Calculated properties

Calculations on BaPbZr2O6 in Cm with DFT-LDA (remark: doubtful: it includes the strain energy of another functional's geometry) yield a formation energy of -3.23 eV/atom.
Calculations on Co2PtNi in Cmmm with r2SCAN meta-GGA (remark: doubtful: it includes the strain energy of another functional's geometry) yield a formation energy of -0.06 eV/atom.
With rev-vdW-DF2, we obtain for CdSiAsCl in P3m1 (at 6 GPa) a density of states within about 0.2 eV of the Fermi level of 0.360 states/eV per atom.
With DFT (PBE), we obtain for MgCdZnSe3 in P3m1 a mean electron effective mass of 0.11 m_e.
With DFT (PBE), we obtain for LiYF4 in R-3m a lowest optical phonon at the zone centre (negative if imaginary) of -204.9 cm⁻¹.
Calculations on IrCo3 in Cmc21 with SevenNet-0 (machine-learned potential) yield a formation energy of 0.04 eV/atom.
With r2SCAN meta-GGA, we obtain for SnSi7C8 in P3m1 (+1.6% biaxial strain in the (0001) plane) an energy relative to the unstrained cell of 9.393 meV/atom and a mean in-plane stress, positive in tension of 8.395 GPa.
Calculations on Ru2Co3AgAl6 in P-3m1 with DFT (PBE) yield a lattice constant a of 4.191 Å, a lattice constant c of 10.32 Å, a density of 6.861 g/cm³ and a mean distance to the nearest neighbour of 2.509 Å.
Calculations on rock-salt cerium monosulfide with TPSS (remark: without LO-TO splitting) yield a highest zone-center phonon frequency of 288 cm-1.
With DFT-LDA, we obtain for Zr3TiN4 in R-3m a density of states within about 0.2 eV of the Fermi level of 0.317 states/eV per atom.
With PET-OMat-S (machine-learned potential), we obtain for cubic zinc sulphide an energy relative to the P63mc structure of -0.13 meV/atom.
Calculations on Li4Fe3CoO8 in R-3m with DFT-LDA (remark: doubtful: it includes the strain energy of another functional's geometry) yield a formation energy of -1.80 eV/atom.